Computed values

Q: What does DFT (PBEsol) give for cinnabar-type HgTe (under 4 GPa pressure)?
A: The lowest zone-center optical phonon frequency (negative if imaginary) is 34.06 1/cm.

Task: estimate the MACE-MPA-0 (machine-learned potential) result for ZnSnO3 [R32].
Answer: lowest zone-center optical phonon frequency (negative if imaginary) 85.38 1/cm

Q: What does SevenNet-0+D3(BJ) (machine-learned potential) give for NaTaS3 [No. 161]?
A: The lowest zone-center optical phonon frequency (negative if imaginary) is 62.37 1/cm.

Q: What does PBE+D3(BJ) give for Al2AsSb [No. 115] (constrained to the Ga2AsSb lattice)?
A: The lowest zone-center optical phonon frequency (negative if imaginary) is 74.09 1/cm.

Task: estimate the DFT (PBE) result for Li2GeTeO6 [No. 146] (constrained to the Li2ZrTeO6 lattice).
Answer: lowest zone-center optical phonon frequency (negative if imaginary) 163.6 1/cm

Q: What does CHGNet 0.3.0 (machine-learned potential) give for a sheet of WTe2?
A: The lowest zone-center optical phonon frequency (negative if imaginary) is 85.03 1/cm.

Task: estimate the MACE-MPA-0 (machine-learned potential) result for DyNiSb [F-43m].
Answer: lowest zone-center optical phonon frequency (negative if imaginary) 148.2 1/cm

Task: estimate the MACE-MPA-0 (machine-learned potential) result for Ag2ZnSnO4 [No. 164].
Answer: lowest zone-center optical phonon frequency (negative if imaginary) 23.70 1/cm